Calculated properties

Task: estimate the GGA-PBEsol result for a Sr-on-Sc substitution (SrSc) in IrSc<sub>2</sub>O<sub>6</sub> [P4<sub>2</sub>/mnm, tetragonal] (sublattice concentration 1/8).
Answer: substitution energy 3.96 eV

Task: estimate the r2SCAN meta-GGA result for a P-on-O substitution (PO) (site 1 of 11) in Magnéli phase Ti<sub>6</sub>O<sub>11</sub> (sublattice concentration 1/22).
Answer: substitution energy 6.68 eV

Q: What does TM give for a Pd-on-Ge substitution (PdGe) (site 1 of 2) in TiZrGe<sub>2</sub>O<sub>8</sub> [P2, monoclinic] (sublattice concentration 1/4) (remark: doubtful: it includes the strain energy of another functional's geometry)?
A: The substitution energy is 4.34 eV.

Task: estimate the N12 result for a Sb-on-Se substitution (SbSe) (14-fold site) in La<sub>4</sub>N<sub>2</sub>Se<sub>3</sub> [C2/c, monoclinic] (sublattice concentration 1/12) (remark: doubtful: it includes the strain energy of another functional's geometry).
Answer: substitution energy 3.26 eV

Q: What does OFR2 give for an Au-on-Cd substitution (AuCd) in CdCuAgSiTe<sub>4</sub> [I-4, tetragonal] (sublattice concentration 1/5) (remark: doubtful: it includes the strain energy of another functional's geometry)?
A: The substitution energy is 0.95 eV.

Task: estimate the r2SCAN meta-GGA result for a Co-on-Ge substitution (CoGe) in thortveitite-type scandium pyrogermanate [C2/m, monoclinic] (sublattice concentration 1/8).
Answer: substitution energy 3.32 eV

Task: estimate the r2SCAN meta-GGA result for a Cd-on-Mn substitution (CdMn) in Al<sub>2</sub>Ni<sub>2</sub>PtCoMn<sub>2</sub> [P-4m2, tetragonal] (sublattice concentration 1/8) (remark: doubtful: it relaxed to a cell whose proportions differ from the given one's by over 8%).
Answer: substitution energy 1.66 eV

Q: What does HSE06 hybrid DFT give for an In-on-Ge substitution (InGe) (site 8 of 11) in Ge<sub>11</sub>Si<sub>5</sub> [Cm, monoclinic] (sublattice concentration 1/33) (remark: doubtful: it includes the strain energy of another functional's geometry)?
A: The substitution energy is 1.21 eV.